Calculated properties

| Compound | Space group | System | Functional | Remark | Result | experiment |
|---|---|---|---|---|---|---|
| La₂YLuO₆ | P2₁/c | - | GGA-PBEsol | - | theoretical maximum bandgap in the neighbourhood of the Fermi energy 4.239 eV; theoretical highest occupied to lowest unoccupied eigenvalue gap 4.239 eV | - |
| CaMnOS | Cmc2₁ | neutral hydrogen interstitial defect (Hᵢ), simulation box of 32 atoms | DD-r2SCANH | not the ground state | theoretical maximum bandgap in the neighbourhood of the Fermi energy 2.293 eV; theoretical highest occupied to lowest unoccupied eigenvalue gap 2.293 eV; net spin magnetization integrated over the cell 39 Bohr magnetons; largest on-site spin moment 4.190 Bohr magnetons | - |
| SrBi₂O₆ | P-31m | zinc substituting for bismuth (Zn_Bi), 1/6 substitution | HSE | doubtful | theoretical maximum bandgap in the neighbourhood of the Fermi energy 1.128 eV | undoped SrBi2O6 (P-31m): optical gap = 1.93 eV (diffuse reflectance) |
| BiSeO | I4/mmm | - | r²SCAN | - | theoretical maximum bandgap in the neighbourhood of the Fermi energy 0.641 eV; theoretical highest occupied to lowest unoccupied eigenvalue gap 0.641 eV | - |